First-principles data

reaction AlH3(N(CH3)3)* → AlH3* + N(CH3)3* on Al-terminated γ-TiAl(110) precovered with 3.7 CH3CH(CH3)O per nm², in-plane cell area 1.37 nm² by harmonic transition-state theory on rev-vdW-DF2 (remark: this method missed its lab check on clean surfaces' barriers; the layer rearranges into a higher form than its reference, and a lower one may exist; it may split as it lands; the search may have missed a lower arrangement of the layer; the barrier may be far too high, as the top wasn't joined to the reactant; no saddle, as the path falls straight to the products; may be too fast, as any rise to the separated fragments isn't counted) -> log10 k$_{fwd}$ (s⁻¹) at 200 °C 6.3, log10 k$_{fwd}$ (s⁻¹) at 300 °C 7.7, log10 k$_{fwd}$ (s⁻¹) at 400 °C 8.6
one H atom on free-standing monolayer 1H-WSe2 with two Se vacancies, one in each face and as close as they can be, at the transition state for passing through by rev-vdW-DF2 on r2SCAN+rVV10 geometries -> net spin magnetisation 1 μB
alpha-CaF$_2$, hydrogen–hydrogen defect pair (H$_{i}$–H$_{i}$), charge 0, D3d symmetry, local vibrational mode: the 2nd highest of 3, mainly a rattling of the whole H2 molecule, 2-fold degenerate by r²SCAN -> harmonic wavenumber 721 cm-1, harmonic frequency from the reduced set of displacements used to compare functionals 727 cm-1, harmonic wavenumber with deuterium substituted for both of the defect's hydrogen atoms 524 cm-1
a free-standing (001) film of 6 cation layers cut from polar orthorhombic (Pca21) ZrO2, polar axis c, 1×2 cell, with 2 × (OH⁻ added on the positive face and H⁺ added on the negative face), doped with 2 Y for Zr and 1 O vacancy per 53 Å² cell, dopants in the outermost cation layer at the polarization's negative face by PBEsol on r2SCAN+rVV10 geometries (remark: not checked against measurements; includes a lasting rearrangement of the host; sensitive to the arrangement of H) -> change in E$_{vac}$(positive polar face) − E$_{vac}$(negative polar face) due to doping -0.78 eV
substitutional gallium (Ga_Al) near the interface in an amorphous Al$_2$O$_3$-on-In$_3$GaZn$_2$O$_8$ stack, both layers amorphous, z = 2.3 Å into a-Al$_2$O$_3$ (z = 0 at interface 2), bonding neighbors: 4 O by HSE06 (remark: one site in one model; shallow levels aren't counted) -> stable charge state across the a-In$_3$GaZn$_2$O$_8$ band gap 0.00 e
release of N,N'-dimethylacetamidinate from adsorbed Al(Me-amd)(C$_2$H$_5$)$_2$ as Me-amd*, leaving Al(C$_2$H$_5$)$_2$*, on Al/Rh-terminated RhAl(110), Me-amd: N,N'-dimethylacetamidinate by harmonic transition-state theory on RPBE//rev-vdW-DF2 (remark: only an estimate, as no saddle converged) -> log10 of the probability of reaction per surface impingement from the gas at 300 °C -12.9
amorphous oxide of Ga and Zn in the atomic ratio 2:1, Zn atom (bonded to 4 O at 1.89 to 2.03 Å), defect-free, melt-quenched sample 5 by HSE06 on r2SCAN geometries (remark: such values missed their lab check; a learned potential made the glass) -> C_Q(⁶⁷Zn) -23.5 MHz
a Ga dangling bond (backed by three N) with Ge in place of the Ga near the interface of Si3N4 on the polar faces of Al0.25Ga0.75N, 0.6 Å into the Al0.25Ga0.75N from interface 1, the metal face, (0001), of Al0.25Ga0.75N against Si3N4 by HISS (remark: one site in one model; shallow levels aren't counted; the carrier is trapped on other atoms nearby) -> preferred charge state in the p-type limit (Fermi level at the Al$_{0.25}$Ga$_{0.75}$N VBM) 2 e, equilibrium charge state with E$_F$ at the conduction band edge of Al$_{0.25}$Ga$_{0.75}$N -1 e
β-Ga2O3 in C2/m, Ca on Ga's site next to a vacancy of Ga, on the Ga site with 4 O neighbours at a mean 1.84 Å and the Ga site with 4 O neighbours at a mean 1.84 Å, net spin 3 μB at charge +3 and 4 μB at charge +2 by HISS (remark: it has rearranged away from the named sites; the same atoms are lower as another defect; the spin is unsure; one charge is never the lowest (negative U)) -> ΔQ (+3/+2) 4.58 amu^½ Å, largest single-atom relaxation between charge states +3 and +2 0.71 Å
amorphous In-Ga-Zn oxide (In:Ga:Zn = 2:1:3), O atom (bonded to 1 In, 1 Ga and 1 Zn; 3.61 Å from the defect) at an O vacancy with two H 3.6 and 3.9 Å away (charge +2; as one H on metal and a hydroxyl; the missing O was bonded to 1 In and 3 Zn; the metals nearest to the vacant site are Zn at 1.7 Å, Zn at 2.2 Å, Zn at 2.2 Å, In at 2.5 Å and Zn at 3.0 Å) by r²SCAN (remark: such values missed their lab check; a learned potential made the glass) -> ¹⁷O quadrupolar coupling constant C_Q 4.20 MHz, quadrupolar asymmetry parameter η$_Q$ 0.72
Hf(CH3O)(MeCp)2(CH3) adsorbed on Si-terminated HfSi(210) (axes b < c < a) by detailed balance with unit sticking on rev-vdW-DF2 (remark: this method missed its lab check on binding energies) -> log10 of the desorption rate constant in s⁻¹ at 200 °C 2.0, log10 of the desorption rate constant in s⁻¹ at 300 °C 5.3, log10 of the desorption rate constant in s⁻¹ at 400 °C 7.7
combined attack of HF and H$_3$O⁺ on an Y(OH)F(H$_2$O)-OY(OH)$_2$(H$_2$O) cluster representing Y$_2$O$_3$ with Y–O bond rupture in aqueous medium, pathway with the new ligand coordinating to the metal first, 3 additional explicit waters, preformed etchant complex at 1 mol/L by ωB97M-V/C-PCM//B3LYP-D4 (remark: this method missed its lab check; the change with temperature is unreliable; the metal has fewer neighbors than in many solids, so may react far more easily than its film; the metal may hold too few waters; ωB97M-V's barriers on metals are below measured ones; forms with a further bridge, which can be much lower, were left out) -> log10 of the reaction rate per bond in 1/s from the Eyring equation at 80 °C with the preassociated etchant complex at 1 M 3.5
H transfer from adsorbed HCHO to the Si/Ti-terminated C54-TiSi$_2$(131) surface (unit cell with a < b < c) to give HCO* and H* by harmonic transition-state theory on optB88-vdW//rev-vdW-DF2 (remark: the same calculation in rev-vdW-DF2 missed its lab check on barriers) -> log10 k$_{fwd}$ (s⁻¹) at 200 °C 5.1, log10 k$_{fwd}$ (s⁻¹) at 300 °C 6.4, log10 k$_{fwd}$ (s⁻¹) at 400 °C 7.4, log₁₀(k_−1/s⁻¹), reverse step, per site with θ = 1 for each reacting adsorbate, T = 300 °C 7.0, log10 of the probability of reaction per surface impingement from the gas at 300 °C 0.0
ZrSSe/GaSe (top/bottom) heterobilayer, AbbA CbA, ZrSSe layer sequence Se-Zr-S from below, atomic planes listed from the bottom, A/B/C for anions, layers strained to share one in-plane unit cell by optB86b-vdW (remark: not checked against measurements; sensitive to the choice of valence shells) -> ΔE$_{stack}$ w.r.t. AbbA BaC -18.63 meV per unit cell, perpendicular distance between facing atomic planes of neighbouring layers 3.058 Å
O vacancy near the interface of orthorhombic Hf$_{0.5}$Zr$_{0.5}$O$_2$(100) on amorphous Al$_2$O$_3$, z = 1.9 Å into a-Al$_2$O$_3$ (z = 0 at interface 2), bonding neighbors: 3 Al by TASK (remark: one site in one model; shallow levels aren't counted; a lower structure may be missing) -> q$_{stable}$ at E$_F$ = E$_{VBM}$ of orthorhombic Hf$_{0.5}$Zr$_{0.5}$O$_2$ 2 e, stable charge state (E$_F$ at CBM of orthorhombic Hf$_{0.5}$Zr$_{0.5}$O$_2$) 0.00 e
heavily Pb-doped 4H-SiC (P6_3mc) with 2.78% substitution on the C sublattice (1.3×10²¹ cm⁻³), periodically repeated neutral dopants, h site coordinated by 4 Si, r2SCAN lattice constants of the pristine host, site symmetry 3m, no SOC by HSE06 on r2SCAN geometries (remark: not checked against measurements; another form is close in energy, and other methods may prefer it) -> calculated mean position of the Pb p gap level above E$_{VBM}$ 0.74 eV, calculated bottom of the Pb p in-gap level, above E$_{VBM}$ 0.57 eV, calculated lead p gap-level top above the VBM 0.92 eV, occupation of the in-gap Pb p state 100 %, Pb character of the Pb p-like in-gap state 34 %
interstitial H near the interface of pseudomorphic Ge on Si(001), 6.8 Å into the Si from interface 1, bonded to 2 Si at charge +1, bonded to 1 Si at charge -1 by HSE06 (remark: one site in one model; one charge is only metastable; this method missed its lab check) -> E$_t$ − E$_v$ (+1/0), Ge -0.03 eV, energy from the +1/0 defect level up to the conduction band minimum of germanium 0.48 eV, E$_t$ − E$_v$ (+1/0), Si 0.93 eV, energy from the +1/0 defect level up to the conduction band minimum of silicon 0.19 eV, E$_t$ − E$_v$ (+1/-1), Ge -0.19 eV, energy from the +1/-1 defect level up to the conduction band minimum of germanium 0.64 eV
hexagonal La2O3 in P-3m1, C on La's site, net spin 0 μB at charge +1 and 1 μB at charge 0 by DD-r2SCAN (remark: one charge is never the lowest (negative U); from an extrapolated curve; such barriers missed their lab check, and real ones can be far lower) -> height of the crossing point above the initial-state minimum in the configuration coordinate diagram, electron capture at q = +1 0.02 eV, electron capture barrier from Marcus theory (initial charge state +1) 0.02 eV
amorphous oxide of In and Ga in the atomic ratio 1:5, O atom (bonded to 1 In and 2 Ga; 3.17 Å from the defect) at an O vacancy (charge +2; the missing O was bonded to 3 Ga; nearest metals Ga at 2.2 Å, Ga at 2.6 Å, Ga at 2.9 Å, Ga at 3.1 Å and Ga at 3.1 Å) by LAK on r2SCAN geometries (remark: such values missed their lab check; a learned potential made the glass) -> ¹⁷O quadrupolar coupling constant C_Q 5.66 MHz
O-vacancy defect near the interface between Al$_2$O$_3$ and Al$_{0.25}$Ga$_{0.75}$N(0001), Ga-face (0001) Al$_{0.25}$Ga$_{0.75}$N/a-Al$_2$O$_3$ interface 1, site 3.1 Å into the Al$_2$O$_3$, bonded to 3 Al by TASK (remark: one site in one model; a metastable level in HSE06; not converged with the cell's size; a lower structure may be missing; the same calculation in HSE06 missed its lab check) -> ε(+2/+1) − E$_{VBM}$, Al$_{0.25}$Ga$_{0.75}$N 3.34 eV
a free-standing (001) film of 6 cation layers cut from monoclinic (P21/c) Hf0.5Zr0.5O2, Hf and Zr in alternate planes, 2×1 cell, bare, doped with 1 La for Hf and 1 F for O per 53 Å² cell, dopants in the middle layers by r2SCAN+rVV10 (remark: not checked against measurements) -> La solution energy with hexagonal La$_2$O$_3$ and HF as sources and monoclinic HfO$_2$ and H$_2$O as sinks -0.613 eV per La
reaction AlCpI2* → AlCpI* + I* on Al-terminated NiAl(100) by optB88-vdW//rev-vdW-DF2 (remark: the same calculation in rev-vdW-DF2 missed its lab check) -> transition-state energy relative to the gas-phase reactant -3.52 eV
amorphous InGaZnO_x (In/Ga/Zn molar ratio 3/2/1), O atom (bonded to 3 In and 1 Ga; 2.68 Å from the defect) at an O vacancy holding two H (charge +2; as one H on metal and a hydroxyl; the missing O was bonded to 3 In and 1 Ga; nearest metals In at 2.1 Å, In at 2.2 Å, Ga at 2.4 Å, In at 2.4 Å and Ga at 3.7 Å) by LAK on r2SCAN geometries (remark: such values missed their lab check; a learned potential made the glass) -> ¹⁷O quadrupolar coupling constant C_Q 2.45 MHz
cubic Y2O3 in Ia-3, F on O's site next to F on O's site, charge -1, spin 1/2, about C1 symmetry, nucleus: O with 4 Y at 2.22 to 2.29 Å, 4.06 Å from the atom with the most spin by HSE06 -> Fermi contact hyperfine coupling a$_{iso}$ of ¹⁷O -12.8 MHz, anisotropic ¹⁷O hyperfine coupling constant b (A∥ = a + 2b) -3.17 MHz, ¹⁷O NQCC -0.84 MHz, electric field gradient asymmetry parameter 0.77, spin-up minus spin-down electron count in the atom's Voronoi cell 0.060 electrons, l = 0 projected spin population in the atom's PAW sphere 0.001 electrons